DFT results

parkerite-type Bi2Ni3Se2, Pd-on-Ni substitution (Pd(Ni)) (site 1 of 3), 1 in 12 by DFT (r2SCAN) -> electronic density of states near the Fermi level (within about 0.4 eV) 0.333 states/eV per atom
Ga6NbTi [P4/mmm, tetragonal], neutral Ti antisite on the Ga site (Ti(Ga)) (next to 8 Ga and 4 Ti), 32-atom cell by TM -> electronic density of states near the Fermi level (within about 0.4 eV) 0.323 states/eV per atom
AlIrLu [P-62m, hexagonal], Sn-on-Al substitution (Sn(Al)), 16.7% Sn by hybrid DFT (HSE06) -> electronic density of states near the Fermi level (within about 0.4 eV) 0.463 states/eV per atom
Hf3Zr4N7 [R3], Se substituting for N (site 2 of 3), 1 in 14 by DFT (LDA) -> electronic density of states near the Fermi level (within about 0.4 eV) 0.350 states/eV per atom
Al2NbHf3C2 [P3m1, trigonal], neutral interstitial C (C(i)), 32-atom cell by rev-vdW-DF2 -> electronic density of states near the Fermi level (within about 0.4 eV) 0.372 states/eV per atom
Na2MnSnO4 [P2/m] by N12 -> electronic density of states near the Fermi level (within about 0.4 eV) 0.153 states/eV per atom, spin polarization near the Fermi level 81.59 %, largest on-site spin moment 4.357 μ_B
Ni5VP [P4/mmm, tetragonal] by DFT (PBEsol) -> electronic density of states near the Fermi level (within about 0.4 eV) 0.962 states/eV per atom, spin polarization near the Fermi level 26.23 %, largest on-site spin moment 0.694 μ_B
GaZn2PtSc4 [R-3m, rhombohedral], Lu-on-Sc substitution (Lu(Sc)) (8-fold site), 1 in 16 by DFT (r2SCAN) -> electronic density of states near the Fermi level (within about 0.4 eV) 0.510 states/eV per atom